Simulation summary

NiAs-type SnCu [P6₃/mmc, No. 194] | r2SCAN | density of electronic states g(E) within roughly 0.2 eV on either side of the Fermi level: 0.316 states/eV per atom | Fermi velocity averaged over the Fermi surface: 11.95 10⁵ m/s
(110)-oriented GaSnTe₂ surface [P4/mmm, No. 123], 6.1 Å thick film | PBEsol | density of electronic states g(E) within roughly 0.2 eV on either side of the Fermi level: 0.475 states/eV per atom
CrS2 [I-42d], (110) surface, 5.4 Å film | LDA (remark: doubtful: the cells may differ in a second way, such as a distortion that only some of them made, so their differences needn't come from the stated change) | density of electronic states g(E) within roughly 0.2 eV on either side of the Fermi level: 0.428 states/eV per atom | spin polarisation in the vicinity of the Fermi level: 45.21 % | highest spin magnetic moment among all atomic sites: 1.746 μB
FeB4 [Pnnm] | PBEsol | density of electronic states g(E) within roughly 0.2 eV on either side of the Fermi level: 0.310 states/eV per atom
(110)-oriented Ti₂HfCN₂ surface [I4/mmm, No. 139], 4.4 Å thick film | r2SCAN | density of electronic states g(E) within roughly 0.2 eV on either side of the Fermi level: 0.461 states/eV per atom
(100)-oriented orthorhombic Ag₃Sn surface, 7.3 Å thick film | PBE | density of electronic states g(E) within roughly 0.2 eV on either side of the Fermi level: 0.325 states/eV per atom
(10-10)-oriented hcp Ir surface, 9.4 Å thick film | PBEsol | density of electronic states g(E) within roughly 0.2 eV on either side of the Fermi level: 1.140 states/eV per atom
Ti₂ZrCN₂ [I4/mmm, No. 139] | r2SCAN | density of electronic states g(E) within roughly 0.2 eV on either side of the Fermi level: 0.379 states/eV per atom
MnNi₂, (110) thin film, around 8 angstroms thick, outermost nickel swapped out for iron | PBEsol | density of electronic states g(E) within roughly 0.2 eV on either side of the Fermi level: 1.100 states/eV per atom | spin polarisation in the vicinity of the Fermi level: -51.21 % | highest spin magnetic moment among all atomic sites: 3.671 μB
In, (001) thin film, around 7 angstroms thick, outermost indium swapped out for antimony | LDA | density of electronic states g(E) within roughly 0.2 eV on either side of the Fermi level: 0.767 states/eV per atom
TiMoN [I41md] | PBEsol | density of electronic states g(E) within roughly 0.2 eV on either side of the Fermi level: 0.832 states/eV per atom
TaNbAsP [Imm2, No. 44] | PBEsol | density of electronic states g(E) within roughly 0.2 eV on either side of the Fermi level: 0.148 states/eV per atom
(110)-oriented rock salt InN surface, 8.2 Å thick film | revPBE+D3(BJ) | density of electronic states g(E) within roughly 0.2 eV on either side of the Fermi level: 0.230 states/eV per atom
TiTaN₂ [P-3m1, No. 164] | PBE | density of electronic states g(E) within roughly 0.2 eV on either side of the Fermi level: 0.563 states/eV per atom | Fermi velocity averaged over the Fermi surface: 3.471 10⁵ m/s
PdNi5Al6 [C2/m], (001) surface, 12.3 Å film | BLYP | density of electronic states g(E) within roughly 0.2 eV on either side of the Fermi level: 0.454 states/eV per atom
HfZrSe₄ [R-3m, No. 166] | PBEsol | density of electronic states g(E) within roughly 0.2 eV on either side of the Fermi level: 0.355 states/eV per atom